First-principles data

Task: estimate the PBEsol result for a neutral Cd vacancy (next to 3 As, 3 Cd and 1 P) in MgCd2PAs in P3m1 (30-atom cell, from the pure elements).
Answer: formation energy 1.08 eV

Q: What does PET-OMat-S+D3(BJ) (machine-learned potential) give for the neutral selenium vacancy (VSe) in 2H-WSe2 (24-atom cell, Se-rich growth conditions)?
A: The formation energy is 3.43 eV.

Task: estimate the PBE result for a neutral interstitial oxygen atom (O_i) in face-centered cubic Pd (pure-element reservoirs, 27-atom supercell) (remark: doubtful).
Answer: formation energy 1.22 eV

Q: What does MACE-MPA-0 (machine-learned potential) give for a neutral interstitial oxygen atom (O_i) in ordered Cd0.5Hg0.5Se in P1 (pure-element reservoirs, 24-atom supercell)?
A: The formation energy is -0.05 eV.

Task: estimate the PBE+D3(BJ) result for a neutral S-on-Se antisite (site 1 of 4) in Hf3TiS4Se4 in P3m1 (48-atom cell, from the pure elements).
Answer: formation energy -0.58 eV

Task: estimate the PET-OMat-S (machine-learned potential) result for neutral aluminum on the antimony site (AlSb) in zinc-blende AlSb (32-atom cell, Al-rich growth conditions).
Answer: formation energy 1.94 eV

Q: What does PBE+D3(BJ) give for a neutral interstitial copper atom (Cu_i) in SiC in Imm2 (30-atom cell, Si-rich growth conditions) (remark: doubtful: it includes the strain energy of another functional's geometry)?
A: The formation energy is 2.23 eV.

Q: What does optB88-vdW give for the neutral tin vacancy (VSn) (site 1 of 4) in ordered SnS0.25Se1.75 in Pm (pure-element reservoirs, 24-atom supercell) (remark: doubtful: it includes the strain energy of another functional's geometry)?
A: The formation energy is 2.58 eV.

Q: What does PBEsol give for the neutral arsenic vacancy (VAs) (site 6 of 6) in ordered In0.5Ga0.5As in P1 (pure-element reservoirs, 24-atom supercell)?
A: The formation energy is 1.91 eV.

Task: estimate the PBE result for the neutral germanium vacancy (VGe) (4-fold site) in Ge2SiN4 in Imma (pure-element reservoirs, 28-atom supercell) (remark: doubtful: the cell, or its vacuum, may be too small for this result).
Answer: formation energy 7.00 eV

Q: What does r²SCAN+D3(BJ) give for a neutral copper self-interstitial (Cu_i) in ThCu2Si2 in I4/mmm (pure-element reservoirs, 25-atom supercell)?
A: The formation energy is 3.40 eV.

Task: estimate the PET-OMat-S+D3(BJ) (machine-learned potential) result for neutral selenium on the sulfur site (SeS) (site 3 of 4) in WSSe in P3m1 (pure-element reservoirs, 36-atom supercell).
Answer: formation energy 0.55 eV